Compound; Space group; Theory; DOS within ~0.4 eV of EF [states/eV per atom]
SrPt2Al9; P6/mmm, #191; DFT (r2SCAN); 0.368